Calculated properties

magnesium mercury beryllium telluride (MgHg2Be2Te5) (space group R3m, #160), under an applied pressure of 1 GPa by DFT-PBEsol => electron effective mass m* 0.08 m_e
rubidium sodium barium phosphide (RbNaBa2P2) (space group P-4m2, #115) by DFT-PBEsol => electron effective mass m* 0.27 m_e
C4H5N3O5 (space group P-1), at 2 GPa by HSE06+D3(BJ) (remark: doubtful) => electron effective mass m* 4.20 m_e
C7H13ClN2O5 (space group P21/c), +2.4% shear strain between [001] and [010] by rVV10 => electron effective mass m* 3.59 m_e
Sn3Ge5Se8 (space group P1) by DFT-r2SCAN => electron effective mass m* 0.24 m_e
Cu4Sb4Se3STe4 (space group Pm, #6), (001)-plane biaxial strain: -2% by r2SCAN+D3(BJ) => electron effective mass m* 0.15 m_e
C22H32S4 (space group P-1) by r2SCAN+D3(BJ)-ATM => electron effective mass m* 2.54 m_e
C4H4Br2HgN2 (space group C2/c) by GLLB-SC (remark: doubtful) => electron effective mass m* 0.75 m_e